Calculated properties

Compound & Space group & Case & Method & Remark & Result \\
\hline
Ga$_{5}$P$_{3}$As$_{2}$ & Imm2, #44 & (100) facet, 7.8 Å thin film & HISS & - & electron affinity 3.8 eV \\
BaSr$_{2}$TiAl$_{2}$O$_{9}$ & P-3m1, #164 & - & MACE-MPA-0 (machine-learned potential) & - & bulk modulus 157 GPa \\
Ta2RuNiSi2 & R3m & (11-20) surface, 4.1 Å film & r²SCAN+rVV10 & doubtful: the gap is so narrow that the bands may be crossed or inverted & theoretical band gap 0.1 eV \\
Cu$_{4}$Ni$_{2}$InSn & Imma, #74 & - & HISS & - & density of states within about 0.4 eV of the Fermi level 0.281 states/eV per atom \\
Cs$_{2}$SnHg$_{2}$Te$_{4}$ & C2/m, #12 & (010) facet, 9.4 Å thin film & r2SCAN & - & surface energy 0.2 J/m2 \\
Pd$_{2}$AuCuSn$_{4}$ & - & (10-10) slab, approximately 11 Å thick, with In on the outermost Sn sites & PBEsol & - & work function 4.1 eV \\
CaNbBi2O8 & Cmmm & (100) surface, 10.4 Å film & r2SCAN & - & theoretical band gap 0.0 eV \\
ZrTiNbN3 & I4mm & neutral Nb vacancy, 30-atom cell, from the pure elements & r²SCAN+rVV10 & doubtful: it includes the strain energy of another functional's geometry & defect formation energy 0.8 eV \\
Ga$_{2}$Se$_{2}$Te & I4$_{1}$md, #109 & chromium-on-gallium substitution, 1 out of 16 & DD-r²SCANH & - & theoretical widest gap near the Fermi level 1.587 eV; theoretical gap between filled and empty levels 1.587 eV; net spin moment of the cell 3 μB; largest spin moment on one atom 3.243 μB \\
Y$_{2}$Sc$_{4}$InN$_{7}$ & R-3m, #166 & neutral missing yttrium atom, 42 atoms/cell & PBEsol & doubtful: the moment doesn't fit the electron count, so bands are partly filled on this k-mesh & net spin moment of the cell 1.654 μB; largest spin moment on one atom 0.331 μB \\
LaZnGa3 & P21/m & (001) surface, 22.8 Å film & BEEF-vdW & - & density of states within about 0.2 eV of the Fermi level 0.359 states/eV per atom \\
TaNb$_{2}$Mo$_{3}$ & P4/mmm, #123 & (110) facet, 6.8 Å thin film & LDA & - & density of states within about 0.2 eV of the Fermi level 1.151 states/eV per atom \\